Computed values

At the r2SCAN meta-GGA level, wittichenite Cu3BiS3 shows a hole conductivity effective mass (directional harmonic mean) of 0.772 m0. According to RPBE, CdHgS2 in P3m1 (P3m1 order with 50% unlike pairs) has an E − E(P3m1 order, 33% unlike pairs) of 0.581 meV per atom. At the DFT (PBE) level, Ba2TiSnO6 in No. 25 (+1.2% biaxial strain in the (100) plane) shows a unit cell dimension a of 4.079 Å, a lattice constant b of 8.263 Å, a lattice parameter c of 4.245 Å, a ρ_calc of 6.234 g cm⁻³, a mean distance to the closest neighbouring atom of 2.160 Å and a minimum distance from Ba to its nearest neighbors of 2.865 Å. At the DFT (PBEsol) level, Cd2HgF6 in No. 164 shows a unit cell dimension a of 3.848 Å, a lattice parameter c of 9.444 Å, a ρ_calc of 7.397 g cm⁻³ and a mean distance to the closest neighbouring atom of 2.333 Å.